First-principles data

[DFT-HSE06] HfO2 in Pca21, N on O's site next to N on O's site, charge +1, spin 1/2, on the O site with 3 Hf at a mean 2.10 Å and the O site with 3 Hf at a mean 2.10 Å, about C1 symmetry, nucleus: Hf with 6 O at 2.10 to 2.31 Å and 1 N at 2.17 Å, 3.04 Å from the atom with the most spin (remark: the electron may be partly the host's own): local spin population from Voronoi analysis = 0.033 electrons, spin-up minus spin-down s occupation in the atom's PAW sphere = 0.002 electrons, integrated p spin density inside the atomic PAW sphere = 0.004 electrons, atomic d spin population ρd (PAW sphere) = 0.027 electrons
[DD-PBE0 on HSE06 geometries] 4H-silicon carbide in P6₃mc, No. 186, defect pair of silicon-site titanium and carbon on the silicon site, 4H polytype, charge -1, spin 1/2, on the quasi-cubic site of Si and the quasi-cubic site of Si, about C1 symmetry, nucleus: Si with 4 C at 1.84 to 1.91 Å, 3.01 Å from the atom with the most spin: local spin population from Voronoi analysis = 0.011 electrons